crystal; space group; system; method; result
cubic Co7Pt; Fm-3m, No. 225; -; r2SCAN meta-GGA; "largest atomic moment 2.04 μB; magnetisation 1.74 T; size of the spin polarisation at Fermi level 68 %; lead of parallel spins over the best other order 136 meV per magnetic atom"
tetragonal PdBi2; I4/mcm, No. 140; spin-orbit: if heavy; Eliashberg theory (on r2SCAN's linear response, with PBEsol's spin-orbit correction); "coherence length without defects in r2SCAN, with any correction for spin-orbit coupling 76 nm; spread of the superconducting gap over the Fermi surface in r2SCAN, with any correction for spin-orbit coupling 36 %; product of λ and the phonons' mean square energy in r2SCAN, with any correction for spin-orbit coupling 53 meV²"
orthorhombic YSbS3; Pnma, No. 62; -; HSE06+D3; net moment 0.0 μB/atom
orthorhombic ZnSn3O7; Pmn21, No. 31; -; HSE06 hybrid DFT; theoretical least direct gap 2.94 eV
cubic ThTe; Fm-3m, No. 225; -; r2SCAN+rVV10; "width of the hyperbolic range of photon energy 0.00 eV; chroma C* 17; lightness L* 69; redness a* 16; yellowness b* 6; least plasma energy over polarisations 5.30 eV"
monoclinic Ni2Al2O7; C2/m, No. 12; -; r2SCAN meta-GGA; "shear modulus 56 GPa; Young's modulus 140 GPa"
ScSiSe3; R-3; temperature: 300, bands: hse06, carriers: electrons, doping: 19; r2SCAN's bands fitted to HSE06's (with spin-orbit coupling); band gap of the bands used, in HSE06 with spin-orbit coupling 2.02 eV
rhombohedral WMoO6; R3, No. 146; -; r2SCAN meta-GGA; net moment 0.0 μB/atom